First-principles data

According to PBEsol at r²SCAN's lattice, the vacancy–hydrogen complex (V_As–H_i) in zincblende gallium arsenide (charge state 0, Cs symmetry) (remark: the cell may be too small) has a d(H–Ga) at the defect (64-atom host supercell, 1 k-point) of 1.580 Å.